{"formula": "WZrS4", "case": "sheet", "xc": "PET-MAD-S 1.6 (machine-learned potential)", "formation energy [eV/atom]": -1.2}
{"formula": "Ge3Si5", "sg": "Pm", "case": "-0.8% uniaxial deformation along [100]", "xc": "PET-OMat-S (machine-learned potential)", "volume per atom [A^3/atom]": 21}